{"formula": "hexafluoroacetylacetone (enol) adsorbed on GaN(0001), with NH2 on three in four of the top Ga atoms and NH3 on the rest", "case": "coverage 0.95 per nm², reacted: split into C5HO2F6 (unbound) and H (on N), 1 O-H bond opened", "xc": "rev-vdW-DF2//r2SCAN+rVV10", "remark": "not checked against measurements; the slab has an unscreened polarization field; other products may be lower", "reactive adsorption energy relative to the gas-phase molecule (negative = exothermic) [eV]": -1.15}
{"formula": "acetylacetone (enol) adsorbed on bare diamond(100), with symmetric dimers (2×1)", "case": "coverage 0.99 per nm², reacted: split into C5H7O2 (on C) and H (on C), 1 O-H bond opened and 1 C-O bond formed", "xc": "RPBE-D3//r2SCAN+rVV10", "remark": "the same calculation in r2SCAN+rVV10 missed its lab check; other products may be lower", "reactive adsorption energy relative to the gas-phase molecule (negative = exothermic) [eV]": -5.35}
{"formula": "NF3/monoclinic HfO2(001) adsorption system, bare surface", "case": "coverage 0.95 per nm², reacted: split into N (on O) and 3 × F (on Hf), 3 F-N bonds opened", "xc": "rev-vdW-DF2//r2SCAN+rVV10", "remark": "not checked against measurements; the surface is metastable, as it has a lower form; other products may be lower", "reactive adsorption energy relative to the gas-phase molecule (negative = exothermic) [eV]": -7.71}
{"formula": "SiH2Cl2 on fluorinated rutile GeO2(110) (5.6 terminal F and 5.6 bridging F per nm²)", "case": "coverage 0.93 per nm², reacted: split into SiHFCl2 (with F from the surface, unbound) and H (on Ge), 1 Si-H bond opened", "xc": "ωB97M-V//r2SCAN+rVV10", "remark": "not checked against measurements; depends on the slab's thickness; other products may be lower", "reactive adsorption energy relative to the gas-phase molecule (negative = exothermic) [eV]": -1.32}
{"formula": "CF3/monoclinic ZrO2(-111) adsorption system, bare surface", "case": "coverage 0.75 per nm², reacted: split into CF (on O) and 2 × F (on Zr), 2 C-F bonds opened", "xc": "r2SCAN+rVV10", "remark": "not checked against measurements; other products may be lower", "reactive adsorption energy relative to the gas-phase molecule (negative = exothermic) [eV]": -3.01}
{"formula": "F2/GaAs(110), clean surface", "case": "coverage 0.74 per nm², reacted: split into F (on As) and F (on Ga), 1 F-F bond opened", "xc": "HSE06-D3//r2SCAN+rVV10", "remark": "the same calculation in r2SCAN+rVV10 missed its lab check", "reactive adsorption energy relative to the gas-phase molecule (negative = exothermic) [eV]": -6.10}
{"formula": "NF3 adsorbed on fluorinated bixbyite In2O3(111), with 3.4 bridging F per nm²", "case": "coverage 0.56 per nm², reacted: split into NO (with O from the surface, unbound) and 3 × F (on In), 3 F-N bonds opened", "xc": "r2SCAN+rVV10", "remark": "not checked against measurements; other products may be lower", "reactive adsorption energy relative to the gas-phase molecule (negative = exothermic) [eV]": -4.78}
{"formula": "adsorbed GeH4 on bare Ti(0001)", "case": "coverage 0.84 per nm², reacted: split into GeH (on Ti) and 3 × H (on Ti), 3 Ge-H bonds opened", "xc": "r2SCAN+rVV10", "remark": "this method missed its lab check; the slab's magnetism is unchecked; the slab's magnetism is probably much exaggerated", "reactive adsorption energy relative to the gas-phase molecule (negative = exothermic) [eV]": -5.26}
{"formula": "aniline adsorbed on α-cristobalite SiO2(101) with 4.9 OCH3 per nm²", "case": "coverage 0.61 per nm², reacted: split into C7H9N (with CH3 from the surface, unbound) and H (on O), 1 N-H bond opened", "xc": "ωB97M-V//r2SCAN+rVV10", "remark": "not checked against measurements; other products may be lower", "reactive adsorption energy relative to the gas-phase molecule (negative = exothermic) [eV]": -1.01}
{"formula": "EtOH/Nb(110) (clean surface)", "case": "coverage 0.81 per nm², reacted: split into C2H5O (on Nb) and H (on Nb), 1 O-H bond opened", "xc": "vdW-DF2", "remark": "the same calculation in r2SCAN+rVV10 missed its lab check; other products may be lower", "reactive adsorption energy relative to the gas-phase molecule (negative = exothermic) [eV]": -3.03}
{"formula": "EtSH adsorbed on bare α-Al2O3(1-102)", "case": "coverage 0.82 per nm², reacted: split into C2H5S (on Al) and H (on O), 1 S-H bond opened", "xc": "HSE06-D3//r2SCAN+rVV10", "remark": "not checked against measurements; other products may be lower", "reactive adsorption energy relative to the gas-phase molecule (negative = exothermic) [eV]": -1.69}
{"formula": "CF3 adsorbed on Si(111), with one H on each top Si atom", "case": "coverage 0.87 per nm², reacted: CHF3 (with H from the surface, unbound)", "xc": "HSE06-D3//r2SCAN+rVV10", "remark": "not checked against measurements; other products may be lower", "reactive adsorption energy relative to the gas-phase molecule (negative = exothermic) [eV]": -1.41}
{"formula": "MoO2Cl2 adsorbed on bare W-terminated WC(0001)", "case": "coverage 1.14 per nm², reacted: split into MoCl (on W), 2 × O (on W) and Cl (on W), 2 Mo-O and 1 Mo-Cl bonds opened", "xc": "rev-vdW-DF2", "remark": "the same calculation in r2SCAN+rVV10 missed its lab check; other products may be lower", "reactive adsorption energy relative to the gas-phase molecule (negative = exothermic) [eV]": -6.04}
{"formula": "ZrCp(NMe2)3 adsorbed on W(110), with half a layer of O in threefold hollows (2×1)", "case": "coverage 0.88 per nm², reacted: split into ZrC9H17N2 (on O) and C2H6N (on W), 1 Zr-N and 1 C-H bonds opened and 1 N-H bond formed", "xc": "vdW-DF2", "remark": "not checked against measurements; other products may be lower", "reactive adsorption energy relative to the gas-phase molecule (negative = exothermic) [eV]": -1.57}
{"formula": "Zr(NEtMe)4 adsorbed on β-Si3N4(0001) with 6.0 OH and 6.0 NH per nm²", "case": "coverage 0.67 per nm², reacted: ZrC12H33N4 (with H from the surface, on O)", "xc": "r2SCAN+rVV10", "remark": "not checked against measurements; the surface is metastable, as it has a lower form; other products may be lower", "reactive adsorption energy relative to the gas-phase molecule (negative = exothermic) [eV]": -2.01}
{"formula": "WF6 adsorbed on bare 4H-SiC(11-20)", "case": "coverage 0.93 per nm², reacted: split into WF4 (on C and Si) and 2 × F (on Si), 2 W-F bonds opened", "xc": "r2SCAN+rVV10", "remark": "this method missed its lab check; other products may be lower", "reactive adsorption energy relative to the gas-phase molecule (negative = exothermic) [eV]": -4.76}
{"formula": "GaEt3 adsorbed on bare rutile TiO2(110)", "case": "coverage 0.87 per nm², reacted: split into GaC4H10 (on O) and C2H5 (on O), 1 Ga-C bond opened", "xc": "r2SCAN+rVV10", "remark": "not checked against measurements; electrons probably enter the slab's conduction band, so it's sensitive to the cell and method; depends on the slab's thickness; other products may be lower", "reactive adsorption energy relative to the gas-phase molecule (negative = exothermic) [eV]": -1.94}
{"formula": "GaEt3 adsorbed on Ge(100)-(2×1), with one OH and one H on each dimer, and every OH on the same side of the row", "case": "coverage 0.78 per nm², reacted: split into GaC4H11O (with OH from the surface, on O) and C2H5 (on Ge), 1 Ga-C bond opened", "xc": "ωB97M-V//r2SCAN+rVV10", "remark": "not checked against measurements; other products may be lower", "reactive adsorption energy relative to the gas-phase molecule (negative = exothermic) [eV]": -2.04}
{"formula": "CpZr(NMe2)3/Ta(110) (clean surface)", "case": "coverage 0.81 per nm², reacted: split into ZrC11H22N3 (on Ta) and H (on Ta), 2 C-H bonds opened and 1 Zr-C and 1 Zr-H bonds formed", "xc": "r2SCAN+rVV10", "remark": "this method missed its lab check; other products may be lower", "reactive adsorption energy relative to the gas-phase molecule (negative = exothermic) [eV]": -5.84}
{"formula": "hexafluoroacetylacetone (enol) adsorbed on fluorinated bixbyite Y2O3(111), with 3.1 bridging F per nm²", "case": "coverage 0.52 per nm², reacted: split into C5HO2F6 (on Y) and H (on O), 1 O-H bond opened", "xc": "rev-vdW-DF2//r2SCAN+rVV10", "remark": "not checked against measurements; other products may be lower", "reactive adsorption energy relative to the gas-phase molecule (negative = exothermic) [eV]": -2.56}
{"formula": "HCOOH adsorbed on hydroxylated β-Ga2O3(010), with 5.8 terminal OH and 5.8 bridging OH per nm²", "case": "coverage 0.73 per nm², reacted: split into CHO2 (on Ga) and H (on O), 1 O-H bond opened", "xc": "RPBE-D3//r2SCAN+rVV10", "remark": "not checked against measurements; other products may be lower", "reactive adsorption energy relative to the gas-phase molecule (negative = exothermic) [eV]": -1.07}
{"formula": "Hf(NMe2)4 adsorbed on bare tetragonal SrTiO3(001), TiO2-ended", "case": "coverage 0.83 per nm², reacted: split into HfC6H18N3 (on O and Ti) and C2H6N (on Ti), 1 Hf-N bond opened", "xc": "rev-vdW-DF2//r2SCAN+rVV10", "remark": "not checked against measurements; the real surface's reconstruction is left out; other products may be lower", "reactive adsorption energy relative to the gas-phase molecule (negative = exothermic) [eV]": -4.73}
{"formula": "AlEt3 adsorbed on bare AlN(10-10)", "case": "coverage 1.08 per nm², reacted: split into AlC4H10 (on Al and N) and C2H5 (on Al), 1 Al-C bond opened", "xc": "r2SCAN+rVV10", "remark": "not checked against measurements; counts from the monomer, though the vapour can be largely dimers; other products may be lower", "reactive adsorption energy relative to the gas-phase molecule (negative = exothermic) [eV]": -4.03}